Computed values

Pt₃Al (Pm3̄m), -2.25% uniaxial deformation along [111] | MEAM (force field) | energy relative to the unstrained cell 5.917 meV/atom | uniaxial stress, positive in tension -5.869 GPa
CaYIrRh3 (R3m) | HSEsol | density of states within about 0.2 eV of the Fermi level 0.575 states/eV per atom
YPd (Cmcm), -1.2% uniaxial deformation along [010] | MEAM (force field) (remark: without LO-TO splitting) | highest zone-center phonon 210 cm⁻¹
Mg₂SeTe (R3̄m) | GGA-PBEsol | computed smallest direct gap 1.315 eV
AgCuAl₄ (P3m1) | r²SCAN+D3(BJ) (remark: doubtful) | density of states within about 0.2 eV of the Fermi level 0.331 states/eV per atom
LaNi4Zn (Cmmm), on the lattice of LaPd4Zn | r2SCAN meta-GGA | density of states within about 0.2 eV of the Fermi level 0.793 states/eV per atom
SrAuO₂ (C2/m) | r²SCAN+D3(BJ)-ATM | volume 15.7 Å³ per atom
In2Al2PSbAs2 (Pm) | r2SCAN meta-GGA | computed smallest direct gap 1.033 eV
yttrium oxyselenide (Y₂O₂Se) (P3̄m1) | r2SCAN meta-GGA | lowest optical phonon at the zone centre (negative if imaginary) 139.4 cm⁻¹ | mean lattice thermal conductivity at 300 K 15.37 W/(m K) | lattice thermal conductivity across the c axis at 300 K 16.19 W/(m K) | lattice thermal conductivity along the c axis at 300 K 13.73 W/(m K) | mean lattice thermal conductivity at 300 K with a single isotope of each element 16.01 W/(m K)
ZnLa₂ (Cmcm), cell parameters taken from MgLa₂ | PET-MAD-S 1.6 (machine-learned potential) (remark: doubtful: it relaxed to a cell whose proportions differ from the given one's by over 8%) | lowest optical phonon at the zone centre (negative if imaginary) -34.80 cm⁻¹
hcp elemental barium (P6₃/mmc), relaxed from hcp | GGA-PBEsol | density of states within about 0.2 eV of the Fermi level 1.549 states/eV per atom | shear modulus (Hill average) 4.16 GPa | Young's modulus (Hill average) 10.72 GPa | energy relative to the bcc structure 13.48 meV/atom; vs observed: Ba (Im-3m): shear modulus 4.86 GPa; Ba (bcc, Im-3m): Young's modulus 12.4 GPa
AgIr₇ (P4/mmm), -1.5% (110) biaxial strain, out-of-plane dimension fixed | r2SCAN meta-GGA (remark: without LO-TO splitting) | highest zone-center phonon 219 cm⁻¹
Zn₂SnSiO₆ (R3) | GGA-PBEsol | volume 9.8 Å³ per atom
K₂CdBr₃Cl (Cm) | PET-OMAD-S (machine-learned potential) | transverse speed of sound in a polycrystal 1.484 km/s | elastic Debye temperature 157.5 K
LaZnPO (R-3m), -4.5% uniaxial strain along [11-20], other dimensions held | HSE03 | lowest optical phonon at the zone centre (negative if imaginary) 78.01 cm⁻¹
IrPdSi (F4̄3m) | PBEsol+SOC | density of states within about 0.2 eV of the Fermi level 0.371 states/eV per atom
Na2Rh (Fm-3m) | CHGNet 0.3.0 (machine-learned potential) | volume 26.4 Å³ per atom
CaHg₃F₈ (Pm3̄m) | GGA-PBEsol (remark: doubtful: two programs disagree under PBEsol) | mean Grüneisen parameter at 300 K 2.352
strontium scandate (SrSc₂O₄) (Cmcm) | r²SCAN+rVV10 (remark: doubtful: it includes the strain energy of another functional's geometry) | formation energy -3.69 eV per atom
silver(I) dicyanamide (AgC₂N₃) (Pnma), -1% uniaxial deformation along [001] | r2SCAN meta-GGA | longest distance from C to its first shell of neighbours 1.288 Å | mean transverse strain 0.374 %
fergusonite YNbO4 (C2/c) | r2SCAN meta-GGA | energy relative to the I41/a structure -3.15 meV/atom
CsRbGeBr₃Cl (I4mm) | r2SCAN meta-GGA | formation energy -1.57 eV per atom
In2HfCl2Br4 (C2/m) | r2SCAN meta-GGA | computed band gap 2.91 eV
Sc₂HfZn (P4/mmm) | r2SCAN meta-GGA | density 6.627 g/cm³ | mean distance to the nearest neighbour 2.979 Å | lattice constant a 3.212 Å | lattice constant c 8.105 Å | mean distance from the Hf site to its 12 nearest neighbours 3.195 Å